Calculated properties

* ordered CaSe0.5Te0.5 (11-20) surface (R3m, no. 160), t_film = 4.7 Å: WC electron affinity 2.71 eV